Crystal, Symmetry, Case, Functional, Density of states at the Fermi level [states/(eV atom)]
TiSi2, Cmcm, "free-standing 0.78 nm diameter [001] nanowire, 12 atoms per repeat, as Ti4Si8", PBEsol on rescaled r2SCAN geometries, 0.750
copper dialuminide, I4/mcm, "randomly distributed substitutional Si on Al sites, concentration 9% on the aluminum sublattice, 6.2 per 100 sites overall", PBEsol, 0.31
Pt2Al3, P-3m1, "free-standing 1.04 nm thick (0001) film, 10 atomic layers, both faces Al-terminated and cut 0.97 Å above the next Pt layer", PBEsol on rescaled r2SCAN geometries, 0.221